Computed values

[r2SCAN with HSE06 band edges] Al₃Zr/amorphous Al₂O₃ interface (remark: a learned potential made the glass; doubtful): Schottky barrier to the valence band = 4.64 eV
[r2SCAN+rVV10 with HSE06 band edges] cubic CsPbBr₃(100) covered by cubic ScPt₃(100) (remark: this method failed a lab check: a barrier's change between two metals on one substrate): Schottky barrier to the valence band = 0.391 eV